Calculations on MoO2Br* dissociation to MoOBr* + O* at the (110) surface of molybdenum with optB88-vdW//rev-vdW-DF2 (remark: the same calculation in rev-vdW-DF2 missed its lab check; the saddle has no imaginary mode on a rigid slab; the saddle is mainly another motion than the bond's breaking) yield an ETS − EIS, with the adsorbed reactant as initial state of 0.32 eV.